Simulation summary

| compound | symmetry | system | method | remark | result |
|---|---|---|---|---|---|
| gaseous Co(OOH)(CO)3 | - | - | PBE0-D3(BJ)//ωB97X-D3(BJ) | - | relative energy of the singlet (triplet taken as zero) 26.5 kJ/mol |
| rock salt AlN with Be on 25% of the cation sites and Si on 25% of the cation sites | - | stress-free, one quasi-random Al24Be12Si12N48 cell | r2SCAN+rVV10 | - | V/N_cation 15.54 Å^3 |
| reactant complex (RC) for the ligand-exchange reaction NbBr5 + SiH(CH3)3 → NbHBr4 + SiBr(CH3)3 in the gas phase | - | singlet | PW6B95-D3(BJ)//ωB97X-D3(BJ) | not checked against measurements | relative enthalpy at 298 K (vs. separated reactants) -51.6 kJ/mol |
| B_Si associated with H near the HfO2/SiO2/Si0.75Ge0.25(001) interface, Si0.75Ge0.25 strained to Si | - | 0.0 Å into the Si0.75Ge0.25 from interface 1, the upper (001) face of Si0.75Ge0.25 against SiO2 | DFT-HSE06 | one site in one model; shallow levels aren't counted | stable charge state q for EF anywhere in the Si0.75Ge0.25 band gap 0.00 e |
| Re_2 cluster adsorbed on Cu(100) | - | lowest form found, unreacted with the surface | DFT-PBEsol | the same calculation in r2SCAN+rVV10 missed its lab check | average adatom–adatom binding energy per atom of the cluster, isolated-adatom reference (positive = attractive) 1.58 eV; energy to remove one atom from the cluster as an isolated adatom 3.16 eV; E/atom above the bulk metal 3.25 eV; per-atom atomization energy of the supported cluster, to free atoms and the bare surface 5.53 eV |
| gaseous TiCl4(thf)⁻ | - | doublet, anion of: tetrachloro(tetrahydrofuran)titanium | ωB97X-D3(BJ) | - | E_ZPE 3.398 eV |
| metal-insulator-metal stack (amorphous Al2O3, TiN(001) electrodes, O excess of 5.2 atoms/nm²) | - | Al atom (bonded to 4 O at 1.73 to 1.98 Å; 2.1 Å from the defect's centre; 3.6 Å into the amorphous Al2O3 from the electrode's outer plane) at an O vacancy (2.1 Å into the amorphous Al2O3 from the electrode's outer plane) in a stack | LAK ΔSCF on r2SCAN geometries | atoms' shifts narrowly missed their lab check; one small model of the interface; the stack has a lower, rebuilt form; the frozen core made Al's shifts 12% off in test molecules | Al 2p binding energy shift with respect to the same atom without the defect 0.95 eV |
| clean (0001) face of Al2O3 in the alpha phase | - | O atom (bonded to W, and to Al of the surface) of intact adsorbed WOCl4, coverage 0.73 per nm² | r2SCAN ΔSCF on r2SCAN+rVV10 geometries | its lab check passed, but had no case like this; partly dissociated, with a bond stretched by over 18%; at best metastable, as a reacted form is lower; a bond of the surface opens | O 1s core-level shift excluding final-state screening, relative to the same line of the substrate 3.17 eV |
| amorphous In-Ga oxide (In:Ga = 2:1) | - | Ga atom (neighbours O at 1.82, 1.87, 1.95, 2.02 and 2.13 Å; nearest metal In at 3.03 Å), defect-free, quenched sample 8 | r2SCAN ΔSCF | not checked against measurements; a learned potential made the glass | gallium 2p core-level binding energy minus its mean value in the film without defects -0.15 eV |
| Zn_i in amorphous SrTiO3 | - | charge 0, mean over cells' lowest sites | DFT-r2SCAN | not checked against measurements; a learned potential made the glass | E_sol (ref. bulk Zn) 1.64 eV; E_sol (ref. free Zn atom) 0.17 eV |
| beta-Si3N4 | - | Ir-for-Si substitution, charge 0, spin 1/2, about Cs symmetry, nucleus: Ir with 5 N at 1.86 to 2.49 Å, part of the defect and with the most spin | DD-PBE0 on HSE06 geometries | - | site spin magnetisation (Voronoi-cell integration) 0.571 electrons |
| Ca-doped wurtzite ZnS with Ca on 16.7% of cation sites | - | stress-free, one quasi-random Zn40Ca8S48 cell, lowest unconstrained path found for polarization reversal in 48 formula units | r2SCAN+rVV10 | not checked against measurements | ferroelectric switching barrier 61.2 meV per formula unit |
| β-Ga2O3 | - | Si at an interstitial site, charge +4, no free-carrier scattering, 1e20 defects/cm³ | r2SCAN + T-matrix and Boltzmann transport | this method missed its lab check on dopants that give free carriers; the defect's scattering is probably a little low; the longest shear waves are probably too slow; rough, as a distortion around the defect is nearly unstable | mean phonon-defect scattering rate at 1 THz (force-constant perturbation only) 350 ns⁻¹ |
| wurtzite BeO | - | La-for-Be substitution, charge +1, no free-carrier scattering, 1e20 defects/cm³, averaged over directions | PBEsol (partly with r2SCAN force constants) + T-matrix and Boltzmann transport | the same calculation in r2SCAN missed its lab check on dopants that give free carriers | lattice thermal conductivity κL at 300 K in the mass-only approximation for defect scattering 183 W m-1 K-1 |
| clean ruthenium (0001) surface | - | ordered monolayer of the amine C10H6F17N (R-NH2 → RNH2*, R = 1H,1H,2H,2H-perfluorodecyl), 2.65 molecules per nm², 1 per cell | optB88-vdW on rev-vdW-DF2 geometries | not checked against measurements; noisy by about 0.05 eV | substrate work function before coating 5.33 eV |
| pristine GaN(10-10) | - | Mo atom (bonded to 6 F, and to N of the surface) of intact adsorbed MoF6, coverage 1.01 per nm² | HSE06 ΔSCF on r2SCAN+rVV10 geometries | not checked against measurements; less sure, as electrons probably drifted into a level that the hole pulls down; less sure for a transition metal in a compound | Mo 3d5/2 BE shift from Mo with 6 bonded F neighbors in MoF6 vapor -5.83 eV |
| reaction of Ge(OH)3-OH with H2O2 in aqueous medium that cleaves the Ge-O bond while leaving the O-O bond of H2O2 intact | - | 3 further explicit waters, etchant at 1 mol/L, associative path | PBE0-D3(BJ)/SMD//B3LYP-D4 | this method missed its lab check; in ωB97M-V/SMD it lies below a neighboring minimum, so is no barrier from that side | G(TS1) − G(separated reactants) for Ge–O bond formation with H transfer at 25 °C 46.9 kJ/mol |
| amorphous oxide of Ga and Zn in the atomic ratio 1:2 | - | O atom (bonded to 1 Ga and 3 Zn; 3.31 Å from the defect) at an O vacancy (charge 0; the missing O was bonded to 4 Zn; nearest metals Zn at 1.5 Å, Zn at 1.6 Å, Zn at 1.9 Å, Zn at 2.2 Å and Zn at 3.1 Å) | DFT-r2SCAN | not checked against measurements; a learned potential made the glass; with the core hole its sign may differ | O 1s binding energy shift without final-state effects, relative to the O average in the defect-free film 0.36 eV; initial-state O 1s core-level binding energy shift relative to the same atom in the defect-free structure 0.05 eV |
| splitting of cyclo[CH2CH2CH2CHCHCH] into cyclohexa-1,3-diene and atomic hydrogen on platinum (111) (all species adsorbed) | - | chd: 1,3-cyclohexadiene | RPBE//rev-vdW-DF2 | - | activation barrier relative to the adsorbed reactant 0.99 eV |
| P-4m2 GaAlAs2 with 3.4×10²⁰ Si atoms/cm³ occupying 1.56% of the As positions | - | ordered alloy, periodic array of neutral dopants, at the undoped r2SCAN lattice | DFT-r2SCAN | not checked against measurements | average linear lattice strain if the cell were allowed to relax 0.006 %; c-axis lattice strain upon cell relaxation 0.031 %; lattice strain perpendicular to the c axis upon cell relaxation -0.007 %; doping-induced linear strain coefficient β (ε = βN) 0.17 Å^3; theoretical bandgap shift caused solely by the dopants' lattice strain -0.001 eV |
| Si2N2O | Cmc21 | Mn-for-Si substitution, charge 0, spin 3/2, about C1 symmetry, nucleus: O with 1 Si at 1.62 Å and 1 Mn at 1.77 Å, 1.77 Å from the atom with the most spin | DFT-HSE06 | - | atomic p spin population ρp (PAW sphere) 0.053 electrons |
| polar orthorhombic (Pca21) Hf0.25Zr0.75O2 with Sc on 12.5% of the cation sites and compensating vacancies on 3.12% of the O sites | - | stress-free, one quasi-random Zr21Hf7Sc4O62 cell, uniform polarization reversal with oxygen crossing the cation planes, through Pbcm | DFT-r2SCAN | not checked against measurements | ferroelectric switching barrier 178.0 meV per formula unit; end-point energy difference of the switching path (final minus initial) at fixed dopant arrangement 12.3 meV per formula unit; spontaneous polarisation along c, taken as half the switched charge 73.8 μC/cm2 |
| InGaAs2 | - | knocked-on arsenic atom, CuAu-ordered zinc blende structure, bonded to 2 Ga and 2 In, 144-atom cell at 0 K, kicked along [-1 0.25 0.08], 41° from pointing at a bonded neighbour, on a line that passes 1.6 Å from the Ga atom 1.9 Å ahead, one trajectory after a recoil of 17.2 eV | r2SCAN molecular dynamics | - | PKA displacement at t = 6.41 fs 0.42 Å; PKA displacement at t = 8.14 fs 0.53 Å; PKA displacement at t = 11.72 fs 0.76 Å; PKA displacement at t = 19.51 fs 1.20 Å; PKA displacement at t = 28.25 fs 1.63 Å; PKA displacement at t = 39.94 fs 2.18 Å |
| zinc-blende GaP | F-43m | Si on Ga's site next to a vacancy of P, charge -1, spin 1/2, about C1 symmetry, nucleus: Ga with 4 P at 2.35 to 2.37 Å, 4.0 Å from the atom with the most spin | PBEsol on HSE06 geometries | a lower, rearranged state exists | site spin magnetisation (Voronoi-cell integration) 0.024 electrons |